Q: What does DFT-HSE06 give for PdNbSi (Pnma, orthorhombic) (+1% uniaxial strain along [100])?
A: The density of states within about 0.4 eV of the Fermi level is 0.418 states/eV per atom, the energy relative to the unstrained cell is 0.857 meV/atom and the uniaxial stress, positive in tension is 1.867 GPa.